Simulation summary

KNaTl2Cl8 (space group I-4) by PBEsol0 (remark: doubtful: it includes the strain energy of another functional's geometry) => formation energy referenced to the I41/a phases of KTlCl4 and NaTlCl4 5.347 meV/atom